formula & system & functional & d(N–H) of the most positively charged hydrogen [angstrom] & ZPE [kJ/mol] & CN(Ni) \\
\hline
monoanion [Ni(C$_2$H$_4$NO$_2$)$_3$]⁻ in water solution & octahedral, triplet, ligand bound by 3 amine N and 3 carboxyl O; ligand, in any protonation state: glycinate & B3LYP-D4/C-PCM with no outer waters & 1.021 & 553.5 & 6 \\